First-principles data

Task: estimate the DFT (r2SCAN) result for Ti3O5 (C2/m) (-0.5% biaxial strain in the (100) plane) (remark: doubtful).
Answer: D(E) averaged from about 0.4 eV below to about 0.4 eV above EF 0.379 states/eV per atom

Task: estimate the PW91 result for Au₃CuSn₄ (P3̄m1, #164) (+2% equibiaxial strain in (0001), other strain components zero).
Answer: density of states at the Fermi level 0.363 states/eV per atom

Q: What does AM05 give for VB (vanadium monoboride) (Fm3̄m, #225) (uniaxial strain ∥ [110]: -2.25%)?
A: The density of states at the Fermi level is 0.261 states/eV per atom and the mean Fermi speed is 4.462 10⁵ m/s.

Task: estimate the SevenNet-l3i5 (machine-learned potential) result for ordered Ga₀.₅Al₀.₅Sb (P4̄m2, #115).
Answer: lowest q = 0 optical phonon frequency ν_opt (minus sign if imaginary) 62.03 cm^-1

Task: estimate the DFT-PBEsol result for SnZnCu₂O₄ (P3̄m1, #164) ((0001) plane strained biaxially by -0.8%).
Answer: lattice strain Δd/d0 of the (0001) planes 0.559 %

Task: estimate the MACE-MPA-0+D3(BJ) (machine-learned potential) result for ordered SnS₁.₇₅Se₀.₂₅ (R3m, #160).
Answer: bulk elastic modulus 52 GPa

Task: estimate the MS2 result for AlIr₃ (Pm3̄m, #221).
Answer: D(E) averaged from about 0.2 eV below to about 0.2 eV above EF 1.019 states/eV per atom and mean Fermi speed 3.376 10⁵ m/s

Q: What does DFT (LDA) give for Mn₂CaBaO₆ (P6̄m2, #187)?
A: The total magnetic moment per atom is 0.6 μB per atom.

Q: What does PBE+D3(BJ) give for Al2GaP2As (P3m1) (remark: doubtful: it includes the strain energy of another functional's geometry)?
A: The heat of formation is -0.5 eV atom⁻¹.

Q: What does DFT-PBE give for γ′-Fe₄C ((001) plane strained biaxially by +1%)?
A: The density of states at the Fermi level is 1.172 states/eV per atom, the spin polarization near the Fermi level is -80.96 %, the maximum local spin moment is 3.079 μB, the ΔE vs. the undeformed cell is 2.321 meV/atom and the average of the two in-plane principal stresses (tension taken as positive) is 3.363 GPa.

Task: estimate the DFT-PBEsol result for Ga3Al2P3As2 (Imm2).
Answer: calculated band gap Eg 1.3 eV

Q: What does HSE06@PBE give for PtSnS₂Se₂ (P3m1, #156)?
A: The calculated direct band gap is 1.799 eV.

Q: What does PET-OMat-S+D3(BJ) (machine-learned potential) give for MgSrSe₂ (R3̄m, #166) ((0001) plane strained biaxially by +1.5%)?
A: The ΔE vs. the undeformed cell is 3.365 meV/atom and the average of the two in-plane principal stresses (tension taken as positive) is 1.431 GPa.

Task: estimate the PBE+D3(BJ) result for MoVS₂Te₂ (P6̄m2, #187) (using the WMoS₂Te₂ cell parameters).
Answer: calculated band gap Eg 0.0 eV

Q: What does SevenNet-0 (machine-learned potential) give for NbHfPb₂O₆ (P4/mmm, #123) (remark: without LO-TO splitting)?
A: The highest-frequency Γ mode without LO–TO splitting is 606 cm^-1.

Q: What does DFT (LDA) give for Ni (nickel)?
A: The D(E) averaged from about 0.2 eV below to about 0.2 eV above EF is 1.799 states/eV per atom, the mean Fermi speed is 2.682 10⁵ m/s, the spin polarization near the Fermi level is -79.24 % and the maximum local spin moment is 0.617 μB.
Measurements on it find an ordered moment of 0.6 μB (fcc, for Ni, 0 K, neutron diffraction).

Q: What does DFT-PBE give for Cr₂Y₃Si₃ (Cmcm, #63)?
A: The maximum local spin moment is 2.390 μB.

Q: What does PBE0@PBE give for NaYF₄ (sodium yttrium tetrafluoride) (R3̄m, #166) (under 7.5 GPa pressure)?
A: The calculated band gap Eg is 10.4 eV.

Q: What does PBE+D3(BJ) give for rock-salt lutetium monoselenide (remark: without LO-TO splitting)?
A: The highest-frequency Γ mode without LO–TO splitting is 199 cm^-1.

Task: estimate the DFT (LDA) result for WMoSi4 (Cmmm) (+3% biaxial strain in the (100) plane).
Answer: calculated band gap Eg 0.0 eV

Q: What does DFT-PBE give for CuGaS2 (P63/mmc)?
A: The direction-averaged hole mass mh (harmonic mean) is 0.654 m₀.
When CuGaS2 (phase not stated) is measured, the hole mass is 0.69 m_e (average).

Q: What does GFN1-xTB (tight binding) give for ordered Hf₀.₂₅Zr₀.₇₅Se₂ (P3̄m1, #164) ((0001) plane strained biaxially by -0.8%) (remark: doubtful: it relaxed to a cell whose proportions differ from the given one's by over 8%)?
A: The lowest q = 0 optical phonon frequency ν_opt (minus sign if imaginary) is 39.61 cm^-1.

Q: What does DFT-PBE give for Ni₂PtCo (P2/m, #10)?
A: The V/N is 12 Å³/atom.

Task: estimate the PBE+D3(BJ) result for TaBiSe₄ (Cm, #8) ((100) plane strained biaxially by -1%).
Answer: maximum first-shell Se–neighbour separation r_max 2.885 Å and lattice strain Δd/d0 of the (100) planes 0.864 %